Calculated properties

[r²SCAN+rVV10 with HSE06 band edges] Cs3Al2Sb3 (P21/m), Sb(Al), defect formation energy minimized over growth conditions: formation energy with the Fermi level at midgap = 0.90 eV
[r²SCAN with HSE06 band edges] BiScO3 (R3c), Pb(Bi), defect formation energy minimized over growth conditions: E_form at the VBM (q = +1) = -0.38 eV, E_form at the VBM (q = 0) = 1.04 eV, E_form at the VBM (q = -1) = 2.06 eV